Calculated properties

Crystal & Symmetry & Method & Result \\
\hline
ScIr2Ga3 & Cmcm & DFT (r2SCAN) & colour CIELAB (L*) 78; colour CIELAB (a*) 0.00; colour CIELAB (b*) 6; colour CIELAB (C*) 6 \\
B2 WMo & Pm-3m & DFT (r2SCAN) & states at the Fermi level 0.45 per eV per atom \\